| compound | space group | functional | heat of formation [eV atom⁻¹] |
|---|---|---|---|
| V4ZrC4 | I4/m | DFT (PBEsol) | -0.62 |
| LuCu2Ni2In | P-4m2 | PET-OMat-S (machine-learned potential) | -0.34 |